DFT results

We ran r2SCAN on C12H12Br4CuN2 (P-1, triclinic) (8 GPa) and found that its density of states within about 0.4 eV of the Fermi energy is 0.076 states/eV per atom.
We ran MVS on Ga2NiCo (P4/mmm, tetragonal) (P4/mmm ordering, 11% unlike pairs) (remark: doubtful) and found that its density of states within about 0.4 eV of the Fermi energy is 0.483 states/eV per atom, its near-EF spin polarization is 5.79 % and its largest on-site spin moment is 0.727 μB.
When TaNb5C6 (R3) (on the lattice of TaNb5N6) is calculated with PBEsol, the density of states within about 0.4 eV of the Fermi energy is 0.622 states/eV per atom.
When BiS (P-3m1) (+3.6% shear strain between [1-100] and [0001]) is calculated with r2SCAN+D3(BJ) (remark: doubtful), the density of states within about 0.4 eV of the Fermi energy is 0.135 states/eV per atom.
We ran LDA on In2B4PSb5 (P3m1, trigonal) ((0001) plane strained biaxially by +1.5%, remaining dimensions unchanged) and found that its density of states within about 0.4 eV of the Fermi energy is 0.348 states/eV per atom.
We ran PBEsol on HgAg2Yb3Ge3 (Ima2, orthorhombic) (remark: doubtful: the average over energy may be far from the value at the Fermi level itself, and can even change the other way) and found that its density of states within about 0.4 eV of the Fermi energy is 4.372 states/eV per atom.
When V2KS2O (P4/mmm, tetragonal) is calculated with LDA, the density of states within about 0.4 eV of the Fermi energy is 0.355 states/eV per atom.
When Ni4ScAs2 (P42/mnm, tetragonal) is calculated with r2SCAN, the density of states within about 0.4 eV of the Fermi energy is 0.712 states/eV per atom.
When NbMoC2 (P-6m2) is calculated with LDA, the density of states within about 0.4 eV of the Fermi energy is 0.527 states/eV per atom.
We ran rVV10 on Re2V2S3Te5 (P3m1, trigonal) (at the lattice parameters of Mo2Re2S3Te5) and found that its density of states within about 0.4 eV of the Fermi energy is 0.717 states/eV per atom and its near-EF spin polarization is -5.51 %.
We ran PBEsol on PtPdV (Fddd, orthorhombic) and found that its density of states within about 0.4 eV of the Fermi energy is 0.765 states/eV per atom and its energy relative to the ordered Pmmm structure is -8.527 meV/atom.
When Au4In3Sn3Sb2 (R3m) (-0.5% biaxial strain in the (0001) plane) is calculated with HSE06, the density of states within about 0.4 eV of the Fermi energy is 0.375 states/eV per atom.
When Pd2RhFe (P4/mmm, tetragonal) (uud state) is calculated with LDA (VWN), the density of states within about 0.4 eV of the Fermi energy is 1.165 states/eV per atom, the near-EF spin polarization is -1.77 % and the largest on-site spin moment is 3.076 μB.
When NiRb3O2 (P42/mnm, tetragonal) (under uniaxial strain of +2.25% in the [110] direction, other dimensions fixed) is calculated with r2SCAN, the density of states within about 0.4 eV of the Fermi energy is 0.467 states/eV per atom, the near-EF spin polarization is -99.87 %, the largest on-site spin moment is 0.796 μB, the E(ε) − E(0) is 36.73 meV/atom and the applied uniaxial stress (σ > 0 for tension) is 1.558 GPa.
When Zn8NbMn3 (P3m1, trigonal) (15 GPa) is calculated with LDA, the density of states within about 0.4 eV of the Fermi energy is 0.597 states/eV per atom and the near-EF spin polarization is -37.41 %.
When FeMgCl6 (R-3, rhombohedral) (AFM, alternating (10-11) planes) is calculated with r2SCAN, the density of states within about 0.4 eV of the Fermi energy is 0.388 states/eV per atom and the largest on-site spin moment is 3.352 μB.